Computed values

Task: estimate the r2SCAN on r2SCAN+rVV10 geometries result for a surface Hf atom (bonded to 4 O, and to 3 F of the adsorbate; 0.8 Å below the adsorbate-free surface's top heavy atom) beside reacted MoF6 (split into F4Mo (on Hf and O) and 2 × F (on Hf)) on clean (001) face of HfO2 in the monoclinic phase (at a coverage of 0.95/nm²) (remark: the surface is metastable, as it has a lower form; other products may be lower).
Answer: ground-state partial charge on Hf from Bader analysis 2.67 e and Hf Bader charge (core-hole state, incl. hole charge) 2.85 e

Q: What does LDA on PBEsol geometries give for random substitution of ruthenium by iodine in Ru (P6_3/mmc) (c = 3.1/100 per lattice site)?
A: The density of states at the Fermi level is 0.82 states/(eV atom).

Task: estimate the RPBE-D3(0) on r2SCAN+rVV10 geometries result for one fluorine atom on suspended defect-free monolayer 1H-WSe2 (position: landing site).
Answer: net magnetic moment 1 Bohr magnetons

Q: What does LDA give for layered hexagonal AlN (layers constrained to be planar) with 16.7% of all cations replaced by Y, exclusively in alternate basal planes (relaxed lattice, Al40Y8N48 simulation cell) (remark: not checked against measurements)?
A: The lattice parameter a is 3.393 Å and the c-axis lattice constant is 4.315 Å.